Calculated properties

S–Hf pair (neutral atoms, isolated), lowest state found, impact parameter b = 0, vs. E_cm; scalar-relativistic MP2 (remark: not checked against measurements); classical turning point at 1000 eV 0.575 Å
O–Ca pair (neutral atoms, isolated), lowest state found, impact parameter b = 0, vs. E_cm; scalar-relativistic ωB97M-V (remark: not checked against measurements); classical turning point at 1 eV 1.342 Å; classical turning point at 3 eV 1.282 Å; classical turning point at 10 eV 1.142 Å; classical turning point at 30 eV 0.955 Å; classical turning point at 100 eV 0.745 Å; classical turning point at 300 eV 0.561 Å
Ag–Pt pair (neutral atoms, isolated), lowest state found, impact parameter b = 0, vs. E_cm; scalar-relativistic ωB97M-V (remark: not checked against measurements; lacks spin-orbit coupling, which matters here); classical turning point at 1 eV 2.006 Å; classical turning point at 3 eV 1.908 Å; classical turning point at 10 eV 1.725 Å; classical turning point at 30 eV 1.504 Å; classical turning point at 100 eV 1.233 Å
Ru–W pair (neutral atoms, isolated), lowest state found, impact parameter b = 0, vs. E_cm; scalar-relativistic r2SCAN (remark: not checked against measurements; lacks spin-orbit coupling, which matters here); classical turning point at 1 eV 1.666 Å; classical turning point at 3 eV 1.620 Å; classical turning point at 10 eV 1.514 Å; classical turning point at 30 eV 1.362 Å; classical turning point at 100 eV 1.151 Å
Ge–Y pair (neutral atoms, isolated), lowest state found, impact parameter b = 0, vs. E_cm; scalar-relativistic CCSD(T) (remark: not checked against measurements; less sure, as one determinant describes the pair poorly); classical turning point at 10 eV 1.640 Å
Ge–Au pair (neutral atoms, isolated), lowest state found, impact parameter b = 0, vs. E_cm; scalar-relativistic LDA (remark: not checked against measurements); classical turning point at 1000 eV 0.677 Å; classical turning point at 3000 eV 0.501 Å
As–Y pair (neutral atoms, isolated), lowest state found, impact parameter b = 0, vs. E_cm; scalar-relativistic Hartree-Fock (remark: not checked against measurements); classical turning point at 1 eV 2.077 Å; classical turning point at 3 eV 1.956 Å; classical turning point at 10 eV 1.708 Å; classical turning point at 30 eV 1.435 Å; classical turning point at 100 eV 1.125 Å; classical turning point at 300 eV 0.855 Å
Y–Sb pair (neutral atoms, isolated), lowest state found, impact parameter b = 0, vs. E_cm; scalar-relativistic Hartree-Fock (remark: not checked against measurements); classical turning point at 1000 eV 0.701 Å; classical turning point at 3000 eV 0.4935 Å
Ru–Bi pair (neutral atoms, isolated), lowest state found, impact parameter b = 0, vs. E_cm; scalar-relativistic r2SCAN (remark: not checked against measurements; lacks spin-orbit coupling, which matters here); classical turning point at 1 eV 2.021 Å; classical turning point at 3 eV 1.931 Å; classical turning point at 10 eV 1.764 Å; classical turning point at 30 eV 1.547 Å; classical turning point at 100 eV 1.270 Å
Li–Mo pair (neutral atoms, isolated), lowest state found, impact parameter b = 0, vs. E_cm; scalar-relativistic CCSD(T) (remark: not checked against measurements; less sure, as one determinant describes the pair poorly); classical turning point at 1 eV 1.822 Å; classical turning point at 3 eV 1.604 Å
an isolated pair of neutral V and Re atoms, lowest electronic state found, head-on collision, by centre-of-mass energy; scalar-relativistic LDA (remark: not checked against measurements); classical turning point at 300 eV 0.835 Å; classical turning point at 1000 eV 0.628 Å; classical turning point at 3000 eV 0.4515 Å
Tc–Rh pair (neutral atoms, isolated), lowest state found, impact parameter b = 0, vs. E_cm; scalar-relativistic CCSD(T) (remark: not checked against measurements); classical turning point at 1 eV 1.719 Å; classical turning point at 3 eV 1.648 Å; classical turning point at 10 eV 1.512 Å; classical turning point at 30 eV 1.344 Å; classical turning point at 100 eV 1.122 Å; classical turning point at 1000 eV 0.687 Å
He–Te pair (neutral atoms, isolated), lowest state found, impact parameter b = 0, vs. E_cm; scalar-relativistic CCSD(T) (remark: not checked against measurements); classical turning point at 1000 eV 0.2873 Å; classical turning point at 3000 eV 0.1642 Å
Ca–Ni pair (neutral atoms, isolated), lowest state found, impact parameter b = 0, vs. E_cm; scalar-relativistic PBE0 (remark: not checked against measurements); classical turning point at 1 eV 1.640 Å; classical turning point at 3 eV 1.520 Å; classical turning point at 10 eV 1.339 Å; classical turning point at 30 eV 1.143 Å; classical turning point at 100 eV 0.902 Å; classical turning point at 300 eV 0.697 Å
Ar–Hf pair (neutral atoms, isolated), lowest state found, impact parameter b = 0, vs. E_cm; scalar-relativistic ωB97M-V (remark: not checked against measurements; lacks spin-orbit coupling, which matters here); classical turning point at 1 eV 2.364 Å; classical turning point at 3 eV 2.037 Å; classical turning point at 10 eV 1.704 Å; classical turning point at 30 eV 1.403 Å; classical turning point at 100 eV 1.087 Å
an isolated pair of neutral Al and Tc atoms, lowest electronic state found, head-on collision, by centre-of-mass energy; scalar-relativistic ωB97M-V (remark: not checked against measurements); classical turning point at 1000 eV 0.513 Å; classical turning point at 3000 eV 0.342 Å